Simulation summary

[DFT-HSE06] monoclinic hafnium oxide (space group P21/c, #14), rhodium in an interstitial position, net spin 1 μB at charge +2 and 0 μB at charge +1 (remark: the host also self-traps holes; such barriers missed their lab check, and real ones can be far lower): ΔE_b for hole capture, q = +1 (classical, from potential energy curves along the configuration coordinate) = 0.55 eV, E_b (Marcus), hole capture, q = +1 = 0.43 eV